Calculated properties

Mn diffusion along the Σ17 (410)[001] symmetric tilt grain boundary in fcc Cu by DFT (PBEsol) (remark: the same calculation in r2SCAN missed its lab check; may depend on the cell's width) → migration energy of the Mn interstitial or interstitialcy along [001] 0.79 eV, migration energy of the Mn interstitial or interstitialcy along [1-40] 1.81 eV